α-cristobalite SiO2(101) surface with a single-silanol density of 4.9 nm⁻², reaction O-Zr(NMe2)3* + NH3 → O-Zr(NH2)(NMe2)2* + HNMe2 (co-reactant's ligand exchange; following O-H* + Zr(NMe2)4 → O-Zr(NMe2)3* + HNMe2; the grafted Zr is bonded to one O and one OH of the surface), A = 1.63 nm² per surface cell by ωB97M-V//r2SCAN+rVV10 with a CCSD(T) cluster correction (remark: r2SCAN+rVV10 missed its lab check on barriers; a barrierless path may exist; a lower path may exist) -> E_a from the adsorbed state 1.21 eV, transition state energy with respect to the isolated reactants 0.42 eV
Si(100)-(2×1), with one H on each dimer atom, reaction pyridine → C5H5N* (in which the surface's Si-Si bond parts), 1.18 nm² cell by rev-vdW-DF2//r2SCAN+rVV10 (remark: r2SCAN+rVV10 missed its lab check on barriers) -> activation barrier relative to the adsorbed state 0.81 eV, TS energy relative to separated reactants 0.53 eV